ScYAlN3 in P3m1 by DFT (PBEsol) -> lowest Γ-point phonon frequency excluding acoustic modes (imaginary reported as negative) 146.6 1/cm, mean phonon thermal conductivity κ_ph at a temperature of 300 K 8.178 W/m-K, κ_L perpendicular to c at 300 K 8.450 W/m-K, lattice contribution to the c-axis thermal conductivity at 300 K 7.634 W/m-K, isotropic average of the lattice thermal conductivity tensor at 300 K in the absence of isotopic disorder 8.180 W/m-K